Compound, Space group, Theory, Density of states at the Fermi energy including spin-orbit interaction [per eV per atom]
Pd2PtY5, I4/mcm, DFT (r2SCAN), 0.96